Simulation summary

formula & space group & functional & mean atomic volume [Å3/atom] \\
\hline
ScIn3N4 & Cm & PET-OMat-S+D3(BJ) (machine-learned potential) & 15 \\